Q: What does DFT (LDA) give for Y3NbO7 [Pnma] (remark: doubtful)?
A: The average electron effective mass is 2.03 m0.

Q: What does r2SCAN+D3(BJ) give for C28H14S2 [P-1, triclinic] (remark: doubtful: the cell isn't fully relaxed)?
A: The harmonic mean of the directional hole effective masses is 2.178 m0.

Q: What does DFT-PBEsol give for MgZn5S3Te3 [P3m1, trigonal] (under uniaxial strain of +1.5% in the [11-20] direction)?
A: The average electron effective mass is 0.13 m0.

Q: What does mBEEF give for Pd5S [C2/m, monoclinic]?
A: The average DOS within approximately ±0.2 eV of the Fermi level is 0.745 states/eV per atom.

Q: What does rVV10 give for MnVSe3 [P2_1/m, monoclinic]?
A: The magnetization M is 0.0 Bohr magnetons per atom.

Task: estimate the DFT (LDA) result for 1T-VSe2 [P-3m1] (at 1.5 GPa).
Answer: average DOS within approximately ±0.2 eV of the Fermi level 0.824 states/eV per atom, avg. Fermi velocity v_F 2.806 10⁵ m/s, electron spin polarization in an energy window around E_F 0.29 % and largest single-site spin moment (m_max) 0.306 μB

Task: estimate the DFT-PBEsol result for SrAuS2 [R-3m] (remark: without LO-TO splitting).
Answer: highest-frequency Γ mode without LO–TO splitting 389 cm-1

Task: estimate the DFT-r2SCAN result for Ba2IrCuAl4 [Amm2, orthorhombic] ((100)-plane biaxial strain: -2.4%).
Answer: cell parameter a 7.417 Å, cell length b 4.133 Å, cell length c 12.05 Å, calculated density 5.739 g/cm^3, mean nearest-neighbour distance 2.692 Å and smallest first-neighbour distance of iridium 2.519 Å